Simulation summary

Ti(SO<sub>4</sub>)<sub>2</sub> (titanic sulfate) [R3] by r2SCAN => 11 component of the elastic stiffness tensor in Voigt notation 74.7 GPa, 12 component of the elastic stiffness tensor in Voigt notation 20.9 GPa, 13 component of the elastic stiffness tensor in Voigt notation 40.4 GPa, 33 component of the elastic stiffness tensor in Voigt notation 74.9 GPa, 44 component of the elastic stiffness tensor in Voigt notation 35.9 GPa, 14 component of the elastic stiffness tensor in Voigt notation -7.6 GPa
Ta6Rh5Pt [Immm] by r2SCAN => 44 component of the elastic stiffness tensor in Voigt notation 123 GPa, 55 component of the elastic stiffness tensor in Voigt notation 138 GPa, 66 component of the elastic stiffness tensor in Voigt notation 121 GPa
ZnNi<sub>2</sub>Zr [Fm-3m] by r2SCAN => 11 component of the elastic stiffness tensor in Voigt notation 200 GPa, 12 component of the elastic stiffness tensor in Voigt notation 141 GPa, 44 component of the elastic stiffness tensor in Voigt notation 57.7 GPa
Al<sub>4</sub>GaNi [I4<sub>1</sub>/amd] by r2SCAN => 11 component of the elastic stiffness tensor in Voigt notation 156 GPa, 12 component of the elastic stiffness tensor in Voigt notation 70.1 GPa, 13 component of the elastic stiffness tensor in Voigt notation 68.9 GPa, 33 component of the elastic stiffness tensor in Voigt notation 179 GPa, 44 component of the elastic stiffness tensor in Voigt notation 75.7 GPa, 66 component of the elastic stiffness tensor in Voigt notation 81.0 GPa
K2ZnSb(SH)S3 [P-1] by r2SCAN => 24 component of the elastic stiffness tensor in Voigt notation -0.8 GPa, 25 component of the elastic stiffness tensor in Voigt notation -0.1 GPa, 26 component of the elastic stiffness tensor in Voigt notation -1.8 GPa, 34 component of the elastic stiffness tensor in Voigt notation 1.0 GPa, 35 component of the elastic stiffness tensor in Voigt notation 0.8 GPa, 36 component of the elastic stiffness tensor in Voigt notation -0.2 GPa
Zr2TiC2 [C2/m] by r2SCAN => 44 component of the elastic stiffness tensor in Voigt notation 106 GPa, 55 component of the elastic stiffness tensor in Voigt notation 123 GPa, 66 component of the elastic stiffness tensor in Voigt notation 115 GPa, 15 component of the elastic stiffness tensor in Voigt notation 20.6 GPa, 25 component of the elastic stiffness tensor in Voigt notation 4.3 GPa, 35 component of the elastic stiffness tensor in Voigt notation -3.2 GPa
Ni<sub>4</sub>Ti<sub>2</sub>HfAs<sub>4</sub> [Pm] by r2SCAN => 46 component of the elastic stiffness tensor in Voigt notation 2.8 GPa
RhPSe [Pca21] by r2SCAN => 11 component of the elastic stiffness tensor in Voigt notation 343 GPa, 12 component of the elastic stiffness tensor in Voigt notation 66.7 GPa, 13 component of the elastic stiffness tensor in Voigt notation 66.2 GPa, 22 component of the elastic stiffness tensor in Voigt notation 311 GPa, 23 component of the elastic stiffness tensor in Voigt notation 62.5 GPa, 33 component of the elastic stiffness tensor in Voigt notation 349 GPa